Simulation summary

crystal, symmetry, functional, energy separation between the two highest valence bands [eV]
Ca11(CN2)2N6, P42/mnm, r²SCAN, 0.00
InLaOSe2, #39, r²SCAN, 0.00
ZnCaSi2O6, #15, r²SCAN, 0.00
strontium yttrium indium bromide (SrYInBr6), #163, r2SCAN+rVV10, 0.41
NaSe2, I-42d, r2SCAN+rVV10, 0.00
silver platinum bromide (Ag2PtBr6), #148, r2SCAN+rVV10, 0.00
K2TeF6, #159, r²SCAN, 0.00
Sc3O3(PO4), R3m, r²SCAN, 0.00
rubidium potassium aluminum chloride (RbKAl2Cl8), #148, r2SCAN+rVV10, 0.00
C11H14ClNOS, #4, r2SCAN+rVV10, 0.00
GeS, P3m1, r2SCAN+rVV10, 1.77
C10H12O3, P-1, r2SCAN+rVV10, 0.09